DFT results

formula  symmetry  functional  remark  result
intermetallic Ta3Mo2  Fmmm, no. 69  MACE-MPA-0 (machine-learned potential)  -  mean atomic volume 17.2 Å3/atom
zirconium tungsten silicide (ZrWSi)  P-62m, no. 189  GGA-PBE  doubtful: it includes the strain energy of another functional's geometry  formation energy from the elements -0.54 eV atom⁻¹